DFT results

Task: estimate the PBEsol on r2SCAN geometries result for Si_Ru substitutional defect in amorphous Ru80P20 (avg. over sites) (remark: not checked against measurements; a learned potential made the glass).
Answer: substitution energy (against bulk Si and bulk Ru) -1.26 eV

Q: What does rev-vdW-DF2 give for the reaction Si3H8* → SiH3SiH2* + SiH3* on Si-terminated MnP-type RhSi(011) (axes b < a < c) precovered with 4.4 PF3 per nm² (1.58 nm² cell) (remark: this method missed its lab check on clean surfaces' barriers; only an estimate, as no saddle converged; it binds differently on the clean surface; the clean surface's value is doubtful)?
A: The energy of the transition state less that on the clean surface, both relative to the gas is 0.62 eV.

Task: estimate the DFT (r2SCAN) result for Sr_Zr in monoclinic ZrO2 (net spin moment: 2 μB for charge +2, 1 μB for charge +1, metastable defect configuration for charge +1) (remark: the same atoms are lower as another defect; one charge would lose its carrier to a band).
Answer: mass-weighted displacement ΔQ between the charge states (+2/+1) 1.18 amu^½ Å and largest displacement of an atom between the charge states (+2/+1) 0.06 Å

Task: estimate the harmonic transition-state theory on r2SCAN+rVV10//rev-vdW-DF2 result for the ALD surface step CH3CH2OH* + O* → CH3CH2O* + OH* on Ru(0001) with 9.8 nm⁻² of preadsorbed O (surface cell area 1.02 nm²) (remark: the same calculation in rev-vdW-DF2 missed its lab check on clean surfaces' barriers).
Answer: log10 of the backward rate constant in s⁻¹ (300 °C, per site at unit coverages) 11.7

Task: estimate the r2SCAN+rVV10 result for a loss peak (mostly the O-H stretch of weakly hydrogen-bonded OH bonded to Si; the lower in wavenumber of 2 such) in the infrared difference spectrum (after less before, reacting groups only, field normal to the surface, 20 cm-1 line width) of the step O-H* + Si(nPr)Cl3 → O-Si(nPr)Cl2* + HCl on α-cristobalite SiO2(101) with 4.9 single silanols per nm² (1.6 nm² cell) (remark: such values missed their lab check in r2SCAN+rVV10; the product may have lower forms).
Answer: harmonic wavenumber 3697 cm-1

Q: What does LAK on r2SCAN geometries give for an O atom (bonded to 2 In and 2 Ga; 3.99 Å from the defect) at an O vacancy (charge 0; the missing O was bonded to 2 In and 2 Ga; nearest metals Ga at 1.7 Å, Ga at 1.8 Å, In at 2.0 Å, In at 2.4 Å and In at 3.5 Å) in amorphous In-Ga-Zn-O (In:Ga:Zn = 3:2:1) (remark: such values missed their lab check; a learned potential made the glass; includes a lasting rearrangement of the glass)?
A: The quadrupole coupling C_Q of ¹⁷O is -2.59 MHz.

Q: What does DFT-PBEsol give for Al1 N1 (space group No. 216) (under uniaxial tension along [111], all other stress components relaxed) (remark: the same calculation in r2SCAN missed its lab check)?
A: The ideal tensile strength (first peak of the true stress) is 41.6 GPa.

Q: What does DFT (r2SCAN) give for Li_i–N_O in B4 ZnO (charge 0, Cs symmetry, atom: the defect's N, with 4 Zn and 1 Li as neighbours)?
A: The on-site force constant (stiffest axis, with all other atoms held) is 18.5 eV/Å², the on-site force constant (middle axis, with all other atoms held) is 17.8 eV/Å² and the on-site force constant (softest axis, with all other atoms held) is 16.6 eV/Å².